Calculations on AlSb (F-43m) with 6.25% of the Sb atoms replaced by Se (1.1×10²¹ cm⁻³) (non-SOC calculation, ordered array of charge-neutral dopants, undoped r2SCAN+rVV10 cell parameters) with r2SCAN (remark: the same calculation in HSE06 missed its lab check) yield a calculated doped-minus-undoped band gap difference using the host-like band edges of -0.039 eV.

With LAK on r2SCAN geometries, we obtain for GaSb (F-43m) with Zn on 1.56% of the Ga sites (2.7×10²⁰ cm⁻³) (periodic array of neutral dopants, at the undoped r2SCAN+rVV10 lattice, no spin-orbit coupling) (remark: the same calculation in HSE06 missed its lab check) a calculated doped-minus-undoped band gap difference using the host-like band edges of -0.013 eV.

With r2SCAN on r2SCAN+rVV10 geometries, we obtain for V-doped 2H-MoTe2 (P63/mmc, 12.5% of Mo sites substituted, 1.6×10²¹ cm⁻³) (neutral dopants periodically arranged in the layered bulk, cell fixed to the undoped r2SCAN+rVV10 one, spin-orbit interaction omitted) (remark: the same calculation in HSE06 missed its lab check) a calculated doped-minus-undoped band gap difference using the host-like band edges of -0.097 eV.

Calculations on GaP (F-43m) with 6.25% of the Ga atoms replaced by Zn (1.5×10²¹ cm⁻³) (neutral dopants in a periodic supercell, undoped r2SCAN lattice parameters, without SOC) with r2SCAN (remark: the same calculation in HSE06 missed its lab check) yield a calculated doped-minus-undoped band gap difference using the host-like band edges of -0.024 eV.

Calculations on MgZnO2 (Pmc21) with Nb on 3.12% of the Zn sites (6.6×10²⁰ cm⁻³) (ordered alloy, periodic array of neutral dopants, at the undoped r2SCAN lattice, no spin-orbit coupling) with r2SCAN (remark: the same calculation in HSE06 missed its lab check) yield a calculated doped-minus-undoped band gap difference using the host-like band edges of -0.002 eV.

With LAK on r2SCAN geometries, we obtain for β-Ga2O3:V (C2/m) with [V] = 3.2×10²¹ cm⁻³ (8.33% of the Ga sites) (neutral dopant in a periodic supercell, site coordinated by 6 O, undoped r2SCAN lattice parameters, without SOC) (remark: not checked against measurements; other states lie between the host-like edges) a calculated doped-minus-undoped band gap difference using the host-like band edges of 0.250 eV.

Calculations on SiGe:V (F-43m, N_V = 7.3×10²⁰ cm⁻³, 3.12% of Si sites) (periodically doped ordered alloy, neutral impurities, r2SCAN cell parameters from before doping, excluding SOC) with TASK on r2SCAN geometries (remark: the same calculation in HSE06 missed its lab check) yield a calculated doped-minus-undoped band gap difference using the host-like band edges of 0.102 eV.

Calculations on BAs:C (F-43m, N_C = 5.7×10²⁰ cm⁻³, 1.56% of B sites) (neutral dopants in a periodic supercell, undoped r2SCAN lattice parameters, without SOC) with r2SCAN (remark: the same calculation in HSE06 missed its lab check; its carriers are neither clearly free nor bound) yield a calculated doped-minus-undoped band gap difference using the host-like band edges of -0.045 eV.